Calculated properties

strontium sulphate (space group P21/c)
functional: r²SCAN
E_form: -2.42 eV per atom
observed: SrSO4 (celestite, Pnma): formation enthalpy = -345.3 kcal/mol, or -2.496 eV/atom (298 K)